* HfZr2N4 in Cmcm, No. 63: r2SCANh theoretical least direct gap 1.02 eV, theoretical band gap with spin-orbit coupling 0.79 eV, density 8.18 g/cm³, energy above competing phases 59 meV/atom
* MgSnAsP in I212121, No. 24: r2SCAN+rVV10 volume 26.0 Å³ per atom
* MgZnSeS in P3m1, Ru on Zn's site: the study of a defect in HSE06 (with r2SCAN's lattice and size correction) defect's donor level by HSE06, below the conduction-band bottom 2.21 eV, defect's acceptor level by HSE06, above the valence-band top 2.24 eV, defect's deepest level by HSE06, from the nearer band edge 0.87 eV
* Hf3Ge2 in P4/mbm, (110) surface: PBEsol surface energy 2.23 J/m²
* Pd3Ag in I4/mmm, No. 139, (114) slab: r2SCAN surface energy 1.36 J/m²
* CuHg2Te3 in Imm2, No. 44, (110) slab: r2SCAN+rVV10 surface energy 0.43 J/m²
* Ca7GaIr16O48 in Cm, No. 8, (111) slab: r2SCAN surface energy 0.87 J/m²
* LiMg3Rh2 in P-3m1, No. 164: r2SCAN density 5.11 g/cm³, energy above competing phases 22 meV/atom, cohesive energy 3.33 eV/atom, states at Fermi level 0.32 per eV per atom
* Ag5In3 in C2/c, No. 15, (221) slab: the study of adsorption in HSE06+D4 (starting from r2SCAN's structures) adsorption energy of S by HSE06+D4 -0.81 eV
* Cu2AlBSe4 in I-4: HSE06 theoretical least direct gap 2.65 eV, theoretical band gap with spin-orbit coupling 2.60 eV
* Mg7Ge9O24 in R3, No. 146, NSP calculation: r2SCAN+U energy of formation -2.28 eV per atom
* CsCl-type NdZn, (110) slab: RPBE (remark: on (110), next to Nd and Zn) energy of N2's fragments side by side in RPBE -1.86 eV
* Lu8AgGe3O20 in P1: r2SCAN energy of formation -2.88 eV per atom
* HfVSi in P4/nmm, No. 129, (001) slab: r2SCAN work function 2.94 eV
* Mn2Fe3 in C2/c, No. 15, (112) slab: r2SCAN surface energy 1.93 J/m²
* Ge6SiO8 in F-43m: r2SCAN+rVV10 shear modulus 25 GPa, Young's modulus 63 GPa
* ZrCuSn2 in P4/nmm, No. 129, (001) slab: r2SCAN surface energy 1.13 J/m²
* calcium metavanadate in C2/m, No. 12: HSE06 theoretical band gap 4.59 eV
* Cu2HgSnTe2Se2 in C2, (100) surface: r2SCAN+rVV10 surface energy 0.40 J/m²
* Ni20Ga3B6 in Fm-3m: r2SCAN shear modulus 90 GPa, Young's modulus 239 GPa
* Sc4C5 in Pbam, No. 55: r2SCAN+rVV10 net moment 0.00 μB per atom
* BaCu4As2 in R-3m, (10-14) surface: r2SCAN work function 3.50 eV
* Ni7MoO16 in P-1: r2SCAN density 4.97 g/cm³, energy above competing phases 138 meV/atom, cohesive energy 4.48 eV/atom, states at Fermi level 0.09 per eV per atom
* Mg2Ir5B2As in P4/mbm, No. 127: r2SCAN bulk modulus 230 GPa